Ag2SnCl4 in Fmm2 | HSE06 with spin-orbit coupling where it matters, at 300 K | density-of-states mass of the holes in HSE06: 0.59 mₑ
ordered Ba₀.₅Sr₀.₅I₂ in P2/m | HSE06 | calculated band gap: 4.4 eV
ordered In₀.₁₂₅Ga₀.₈₇₅As in F4̄3m | r2SCAN+rVV10 | shear modulus: 44 GPa | Young's modulus: 110 GPa
Ca2Bi12Se7S14 in R-3 | r2SCAN+rVV10 | formation energy: -0.6 eV/atom
orthorhombic silver indium sulfide | HSE06 | formation energy: -0.6 eV/atom
TlSi₆ in R3̄m, spin-paired calculation | r2SCAN+rVV10 | density: 4.08 g/cm³ | cohesive energy: 4.39 eV/atom | states at Fermi level: 0.07 per eV per atom
GaPHCl in P3̄m1 | HSE06+D3 | volume: 20 Å³/atom
NaCu₃Sn₂O₆ in C2/m | HSE06 | formation energy: -1.3 eV/atom
MgBe₂Te₂Se in P3m1 | r2SCAN+rVV10 | density: 4.39 g/cm³ | energy above competing phases: 38 meV/atom | cohesive energy: 3.66 eV/atom
CsGa₄O(OH)₃F₈ in P1 | r2SCAN | bulk modulus: 90 GPa
CsLi2I3 in Cmcm | HSE06 | calculated band gap: 5.1 eV
W₇Rh₂Al in P4/mmm | r2SCAN | bulk modulus: 287 GPa
LiCoAl₂ in P4/mmm | r2SCAN | calculated band gap: 0.0 eV
Ni3Ga2Si3 in R-3m, (11-20) surface, no spin | r2SCAN | surface energy: 1.3 J/m2
Be2SnSiP4 in I-4 | HSE06 | calculated least direct gap: 1.89 eV
Mg₂ZnTe₃O₁₂ in P3̄1m | HSE06 | formation energy: -1.4 eV/atom
Cd2HfO4 in P4122, (001) surface | r2SCAN | surface energy: 1.0 J/m2
Hg₃In₂O₆ in P6₃/mcm | r2SCAN | net magnetic moment: 0.0 μB/atom
ZrFeCo in Imma, (211) surface | r2SCAN | surface energy: 2.3 J/m2
inverse spinel zinc orthostannate in Imma | r2SCANh | net magnetic moment: 0.0 μB/atom
MnO(SO₄) in C2/c | r2SCAN+U+rVV10 | shear modulus: 56 GPa | Young's modulus: 142 GPa
In₂Ti₈N₉ in R3̄m | r2SCAN | density: 5.84 g/cm³ | energy above competing phases: 45 meV/atom | cohesive energy: 6.12 eV/atom | states at Fermi level: 0.34 per eV per atom
Ba₉Hg₂Te₉ in I4/mmm | r2SCAN+rVV10 | formation energy: -1.9 eV/atom
alpha-germanium selenide | an optimally tuned hybrid (PBE-based) | tuned share of exact exchange at short range: 25.1 % | spread of the Wannier function that it's tuned on: 4.51 Å²
KBa₆MgBi₃Te₃ in R3 | r2SCAN+rVV10 | formation energy: -1.4 eV/atom
Zn4HfS6 in P2/m | r2SCAN+rVV10 | volume: 21 Å³/atom
Ti₄Ge₄Sb₃Te in P4/nmm | r2SCAN+rVV10 | calculated band gap: 0.0 eV
Sb3AsTe2 in P-3m1 | r2SCAN+D4 | density: 6.31 g/cm³ | energy above competing phases: 45 meV/atom | states at Fermi level: 0.06 per eV per atom
sodium yttrium orthosilicate in Pnma, (0 1 0) surface plane | r2SCAN | adsorption energy of CO by r2SCAN: -0.52 eV | adsorption energy of H2O by r2SCAN: -1.44 eV | adsorption energy of CO less that of H2O by r2SCAN: 0.92 eV
cerium gallate in R3̄c | HSE06 (remark: the magnetic order is undecided) | largest atomic moment: 0.94 μB | magnetisation: 0.00 T | lead of parallel spins over the best other order: 0.0 meV per magnetic atom
Os3B4 in P63/mmc, (20-21) surface | r2SCAN | surface energy: 3.0 J/m2
TaReO6 in P21 | BEEF-vdW | formation energy: -2.1 eV/atom